Within r²SCAN+rVV10, ordered Hf<sub>0.5</sub>Ti<sub>0.5</sub>C (Pmmn) (remark: doubtful: it includes the strain energy of another functional's geometry) is found to have a formation energy of -1.08 eV per atom. the Hf1 N3 V1 Zr1 (010) surface (Imm2) (6.7 Å film) was studied in r2SCAN meta-GGA, where its mean distance to the nearest neighbour equals 2.171 Å, its distance between the film's outermost nuclei equals 4.558 Å and its shortest distance between two atoms equals 2.105 Å. Ge4 O3 Se5 (P1) was studied in evGW@r²SCAN, where its theoretical band gap equals 3.51 eV. Within r²SCAN+SOC, the Au2 Cu3 Pt2 (001) surface (P-1) (12.3 Å film) is found to have a theoretical band gap of 0.00 eV.